Simulation summary

## AlIn4GaTe3Se3, sheet, -1.5% biaxial strain in its plane
DFT-PBEsol results
conduction-band effective mass: 0.15 m_e